First-principles data

Crystal	Space group	Case	measured	Theory	Remark	Result
NaCdPS₄	I-4	-	-	DSH	-	computed E_gap 5.0 eV
GaAl₂P₂Sb	I-4m2	-	-	PET-MAD-S 1.6 (machine-learned potential)	-	G_VRH 38.44 GPa; E_VRH 96.93 GPa; elastic constant C11 120.4 GPa; elastic constant C12 28.79 GPa; elastic constant C13 51.02 GPa; elastic constant C33 106.0 GPa
10H-ZnS	-	-0.75% biaxial strain in the (11-20) plane	-	MACE-MPA-0 (machine-learned potential)	-	E_strained − E_unstrained 0.873 meV/atom; mean in-plane stress σ∥ (positive = tensile) -0.925 GPa
YbPdAg₄	F-43m	on the lattice of YbPdCu4	-	PBEsol	-	computed E_gap 0.0 eV
InAs	P6₃/mmc	-	-	MS1	-	average DOS within approximately ±0.4 eV of the Fermi level 0.413 states/eV per atom
CdBeZn2S4	P3m1	-	-	PET-OMat-S (machine-learned potential)	-	G_VRH 27.74 GPa; E_VRH 73.10 GPa; elastic constant C11 99.50 GPa; elastic constant C12 47.86 GPa; elastic constant C13 41.18 GPa; elastic constant C33 147.1 GPa
Li₂Se	Fdd2	-	Li2Se (Fm-3m): density = 2.91 g/cm³	r2SCAN	-	density 2.931 g/cm3; average distance from each atom to its closest neighbor 2.503 Å; length of lattice vector a 7.520 Å; lattice parameter b 13.82 Å; unit-cell parameter c 4.049 Å; mean distance between the lithium site and the 8 closest atoms 2.721 Å
Sr2CaNi3Si6	C2/m	-	-	AM05	doubtful: it includes the strain energy of another functional's geometry	E_form -0.6 eV per atom